{"compound": "(benzene)(1,3-cyclohexadiene)ruthenium adsorbed on Si(100)-(2×1), with one H on each dimer atom", "system": "non-dissociative adsorption, θ = 0.85 nm⁻²", "method": "r²SCAN+rVV10", "shortest adsorbate-surface Ru(ads)···H(surf) contact (non-bonded) [angstrom]": 3.29, "largest Δd(Ru-C) on adsorption [angstrom]": 0.033, "largest adsorption-induced change in C-C bond length [angstrom]": -0.013}